Task: estimate the HSE06 result for free-standing 2H-MoS2 monolayer with an adsorbed B atom (remark: the same atoms are lower as another defect; not checked against measurements).
Answer: binding energy of the free neutral atom to the sheet (positive if bound) 2.73 eV